First-principles data

When Pd3RhSi2 (space group P-62m) is calculated with r2SCAN, the elongation of the equilibrium morphology is 1, the particle flatness (Wulff model) is 1.07, the average surface energy γ_avg of the Wulff particle is 1.58 J m⁻², the E_form (5 nm NP) is -0.526 eV per atom and the ECS sphericity is 0.96.
When AlP2Rb3 (space group Ibam) is calculated with r2SCAN+rVV10 (remark: with most of the surface rearranged), the elongation of the equilibrium morphology is 1.09, the particle flatness (Wulff model) is 1.43, the fractional area of the dominant set of symmetry-equivalent faces on the Wulff polyhedron is 54 %, the average surface energy γ_avg of the Wulff particle is 0.30 J m⁻², the E_form (5 nm NP) is -0.515 eV per atom and the ECS sphericity is 0.90.
We ran r2SCAN on AuCa2N (space group Cmcm) and found that its elongation of the equilibrium morphology is 1.08, its particle flatness (Wulff model) is 1.2, its fractional area of the dominant set of symmetry-equivalent faces on the Wulff polyhedron is 43 %, its average surface energy γ_avg of the Wulff particle is 0.70 J m⁻², its E_form (5 nm NP) is -0.809 eV per atom and its ECS sphericity is 0.87.
We ran r2SCAN+rVV10 on Cl7Cs3Pb (space group P4/mbm) and found that its elongation of the equilibrium morphology is 1.7, its particle flatness (Wulff model) is 1, its fractional area of the dominant set of symmetry-equivalent faces on the Wulff polyhedron is 49 %, its average surface energy γ_avg of the Wulff particle is 0.18 J m⁻², its E_form (5 nm NP) is -1.712 eV per atom and its ECS sphericity is 0.90.
When Au2Ba2Bi (space group Immm) is calculated with r2SCAN+rVV10, the elongation of the equilibrium morphology is 1.01, the particle flatness (Wulff model) is 1.21, the fractional area of the dominant set of symmetry-equivalent faces on the Wulff polyhedron is 36 %, the average surface energy γ_avg of the Wulff particle is 0.61 J m⁻², the E_form (5 nm NP) is -0.720 eV per atom and the ECS sphericity is 0.95.
When ScHf3N4 (space group P63/mmc) is calculated with r2SCAN, the elongation of the equilibrium morphology is 1.33, the particle flatness (Wulff model) is 1, the fractional area of the dominant set of symmetry-equivalent faces on the Wulff polyhedron is 34 %, the average surface energy γ_avg of the Wulff particle is 2.14 J m⁻², the E_form (5 nm NP) is -1.813 eV per atom and the ECS sphericity is 0.94.
We ran r2SCAN on Ba4Nb3O12 (space group P63mc) (remark: with most of the surface rearranged) and found that its elongation of the equilibrium morphology is 1, its particle flatness (Wulff model) is 1.04, its fractional area of the dominant set of symmetry-equivalent faces on the Wulff polyhedron is 64 %, its average surface energy γ_avg of the Wulff particle is 0.52 J m⁻² and its E_form (5 nm NP) is -2.971 eV per atom.
We ran r2SCAN on BaCaCoN2 (space group C2/m) and found that its elongation of the equilibrium morphology is 1.04, its particle flatness (Wulff model) is 1.33, its fractional area of the dominant set of symmetry-equivalent faces on the Wulff polyhedron is 31 %, its average surface energy γ_avg of the Wulff particle is 0.61 J m⁻², its E_form (5 nm NP) is -0.563 eV per atom and its ECS sphericity is 0.90.
When N3Sc3Zr (space group I-43m) is calculated with r2SCAN, the elongation of the equilibrium morphology is 1, the particle flatness (Wulff model) is 1, the average surface energy γ_avg of the Wulff particle is 1.42 J m⁻² and the E_form (5 nm NP) is -1.654 eV per atom.
When B-O5Ta2 (space group C2/c) is calculated with r2SCAN+rVV10, the elongation of the equilibrium morphology is 1.21, the particle flatness (Wulff model) is 1, the fractional area of the dominant set of symmetry-equivalent faces on the Wulff polyhedron is 29 %, the average surface energy γ_avg of the Wulff particle is 1.33 J m⁻², the E_form (5 nm NP) is -3.004 eV per atom and the ECS sphericity is 0.92.
When Ca3Ni13Sr (space group R3m) is calculated with r2SCAN, the elongation of the equilibrium morphology is 1, the particle flatness (Wulff model) is 1.07, the fractional area of the dominant set of symmetry-equivalent faces on the Wulff polyhedron is 21 %, the average surface energy γ_avg of the Wulff particle is 1.41 J m⁻², the E_form (5 nm NP) is 0.130 eV per atom and the ECS sphericity is 0.96.
We ran r2SCAN+rVV10 on La2S3 (space group Pnma) and found that its elongation of the equilibrium morphology is 1.01, its particle flatness (Wulff model) is 1.05, its fractional area of the dominant set of symmetry-equivalent faces on the Wulff polyhedron is 26 %, its average surface energy γ_avg of the Wulff particle is 0.85 J m⁻², its E_form (5 nm NP) is -2.361 eV per atom and its ECS sphericity is 0.93.
We ran r2SCAN on GaO2Sn (space group R-3m) (remark: with most of the surface rearranged) and found that its elongation of the equilibrium morphology is 1, its particle flatness (Wulff model) is 1.15, its fractional area of the dominant set of symmetry-equivalent faces on the Wulff polyhedron is 65 %, its average surface energy γ_avg of the Wulff particle is 0.45 J m⁻², its E_form (5 nm NP) is -1.472 eV per atom and its ECS sphericity is 0.88.
We ran r2SCAN on TlCa3InTe4 (space group P4/nmm) and found that its elongation of the equilibrium morphology is 1 and its fractional area of the dominant set of symmetry-equivalent faces on the Wulff polyhedron is 54 %.
We ran r2SCAN on CsO6Ti3 (space group C2/m) and found that its elongation of the equilibrium morphology is 1.48, its particle flatness (Wulff model) is 2.2, its fractional area of the dominant set of symmetry-equivalent faces on the Wulff polyhedron is 40 %, its average surface energy γ_avg of the Wulff particle is 0.51 J m⁻², its E_form (5 nm NP) is -3.051 eV per atom and its ECS sphericity is 0.78.
When Hg3SSe2 (space group Cc) is calculated with r2SCAN+rVV10, the elongation of the equilibrium morphology is 1.01, the particle flatness (Wulff model) is 1.05, the fractional area of the dominant set of symmetry-equivalent faces on the Wulff polyhedron is 30 %, the average surface energy γ_avg of the Wulff particle is 0.33 J m⁻², the E_form (5 nm NP) is -0.143 eV per atom and the ECS sphericity is 0.92.
When Pt3Th (space group R-3m) is calculated with r2SCAN (remark: with most of the surface rearranged), the elongation of the equilibrium morphology is 1, the particle flatness (Wulff model) is 1.01, the fractional area of the dominant set of symmetry-equivalent faces on the Wulff polyhedron is 23 %, the average surface energy γ_avg of the Wulff particle is 1.54 J m⁻², the E_form (5 nm NP) is -0.813 eV per atom and the ECS sphericity is 0.98.
We ran r2SCAN on BaSc2Se4 (space group Pmmn) (remark: with most of the surface rearranged) and found that its elongation of the equilibrium morphology is 1.19, its particle flatness (Wulff model) is 1.07, its fractional area of the dominant set of symmetry-equivalent faces on the Wulff polyhedron is 29 %, its average surface energy γ_avg of the Wulff particle is 0.53 J m⁻², its E_form (5 nm NP) is -1.996 eV per atom and its ECS sphericity is 0.93.
We ran r2SCAN on BaCa3La6Sc4Mg6Ge10H6 (space group P4mm) and found that its elongation of the equilibrium morphology is 1, its particle flatness (Wulff model) is 3.06, its fractional area of the dominant set of symmetry-equivalent faces on the Wulff polyhedron is 62 %, its average surface energy γ_avg of the Wulff particle is 0.62 J m⁻², its E_form (5 nm NP) is -0.622 eV per atom and its ECS sphericity is 0.73.
We ran r2SCAN on Hg4N10Zr11 (space group C2/m) (remark: with most of the surface rearranged) and found that its elongation of the equilibrium morphology is 1.08, its particle flatness (Wulff model) is 4.59, its fractional area of the dominant set of symmetry-equivalent faces on the Wulff polyhedron is 72 %, its average surface energy γ_avg of the Wulff particle is 0.76 J m⁻², its E_form (5 nm NP) is -1.432 eV per atom and its ECS sphericity is 0.61.
We ran r2SCAN on Hf3N4Ti (space group R-3m) and found that its elongation of the equilibrium morphology is 1, its particle flatness (Wulff model) is 1.01, its fractional area of the dominant set of symmetry-equivalent faces on the Wulff polyhedron is 93 %, its average surface energy γ_avg of the Wulff particle is 1.61 J m⁻², its E_form (5 nm NP) is -1.717 eV per atom and its ECS sphericity is 0.82.
When Ti24Ge5N21 (space group R3m) is calculated with r2SCAN, the elongation of the equilibrium morphology is 1, the particle flatness (Wulff model) is 10.60, the fractional area of the dominant set of symmetry-equivalent faces on the Wulff polyhedron is 85 %, the average surface energy γ_avg of the Wulff particle is 0.53 J m⁻² and the ECS sphericity is 0.42.
We ran r2SCAN+rVV10 on AlN2Sc3 (space group P63/mmc) and found that its elongation of the equilibrium morphology is 1.3, its particle flatness (Wulff model) is 1, its fractional area of the dominant set of symmetry-equivalent faces on the Wulff polyhedron is 51 %, its average surface energy γ_avg of the Wulff particle is 1.79 J m⁻², its E_form (5 nm NP) is -1.414 eV per atom and its ECS sphericity is 0.93.
We ran r2SCAN on BiOTi2 (space group Immm) and found that its elongation of the equilibrium morphology is 1.34 and its fractional area of the dominant set of symmetry-equivalent faces on the Wulff polyhedron is 83 %.